First-principles data

compound; case; method; remark; result
hexagonal 2H-MoS2 (P63/mmc) with S sites 2.08% occupied by I (7.7×10²⁰ dopants/cm³); bulk layered crystal, periodic array of neutral dopants, at the undoped r2SCAN+rVV10 lattice, no spin-orbit coupling; r2SCAN on r2SCAN+rVV10 geometries; "not checked against measurements; its carriers are neither clearly free nor bound"; "EC,K − E_CBM (undoped host) 0.064 eV; shift on doping of the K conduction valley relative to the conduction band minimum 0.108 eV"
hexagonal 2H-MoTe2 (P63/mmc) with Te sites 2.08% occupied by S (5.4×10²⁰ dopants/cm³); bulk layered crystal, periodic array of neutral dopants, at the undoped r2SCAN+rVV10 lattice, no spin-orbit coupling; r2SCAN on r2SCAN+rVV10 geometries; not checked against measurements; "EC,K − E_CBM (undoped host) 0.139 eV; shift on doping of the K conduction valley relative to the conduction band minimum -0.030 eV; depth of the K valence valley below the VBM, undoped host 0.071 eV; shift on doping of the K hole-valley depth below the valence band maximum 0.032 eV"